the gas-phase dissociation F3NO⁻ → NF3⁻ (much stretched) + O; ωB97M-V//ωB97X-D3(BJ) (remark: not checked against measurements); dissociation energy at 0 K: 4.38 eV
the gas-phase dissociation OsMe⁺ → Os⁺ + CH3; ωB97M-V//ωB97X-D3(BJ) (remark: not checked against measurements); dissociation energy at 0 K: 3.12 eV
gas-phase dissociation InMe(OiPr)⁻ → In(OiPr) + CH3⁻; ωB97M-V//ωB97X-D3(BJ) (remark: not checked against measurements); dissociation energy at 0 K: 2.40 eV
the gas-phase dissociation PdBr2⁻ → PdBr + Br⁻; ωB97M-V//ωB97X-D3(BJ) (remark: not checked against measurements); dissociation energy at 0 K: 2.64 eV
AsO2(OH)⁺ → AsO2⁺ + OH (gas phase); ωB97M-V//ωB97X-D3(BJ) (remark: not checked against measurements); dissociation energy at 0 K: 2.11 eV
gas-phase reaction NiF3⁻ → NiF2⁻ + F; ωB97M-V//ωB97X-D3(BJ) (remark: not checked against measurements); dissociation energy at 0 K: 4.42 eV
reaction ZrF(OH)⁺(g) → ZrF(g) + OH⁺(g); ωB97M-V//ωB97X-D3(BJ) (remark: not checked against measurements; a ground state's spin is unsure); dissociation energy at 0 K: 11.80 eV
gas-phase dissociation W(CO)4(CNMe)⁺ → W(CO)3(CNMe) + CO⁺, CNMe: methyl isocyanide; ωB97M-V//ωB97X-D3(BJ) (remark: not checked against measurements; far from the other functionals); dissociation energy at 0 K: 9.01 eV
gas-phase dissociation nPrSH⁺ → nPr + SH⁺, parent molecule: 1-propanethiol; ωB97M-V//ωB97X-D3(BJ) (remark: not checked against measurements); dissociation energy at 0 K: 4.46 eV
gas-phase dissociation GaH2(SMe)⁻ → GaH(SMe)⁻ + H; ωB97M-V//ωB97X-D3(BJ) (remark: not checked against measurements); dissociation energy at 0 K: 1.98 eV
the gas-phase dissociation BF2Cl⁻ → BFCl⁻ + F; ωB97M-V//ωB97X-D3(BJ) (remark: not checked against measurements; the ion is at best metastable); dissociation energy at 0 K: 5.56 eV
gas-phase dissociation InCl2(OPh)⁻ → InCl2⁻ + OPh; ωB97M-V//ωB97X-D3(BJ) (remark: not checked against measurements); dissociation energy at 0 K: 1.40 eV